- Zr(CH3)Br3 adsorbate on D0₂₃-type ZrAl3(110), Al termination: rev-vdW-DF2 shortest interfacial Zr–Al bond, adsorbate Zr to surface Al 2.93 Å, d_min(Zr_ads-Zr_surf) 3.00 Å, shortest interfacial Br–Al bond, adsorbate Br to surface Al 2.55 Å, shortest interfacial C–Al bond, adsorbate C to surface Al 2.18 Å, longest zirconium-bromine bond length in the adsorbate 2.73 Å, Zr-C bond length of the adsorbed species 2.44 Å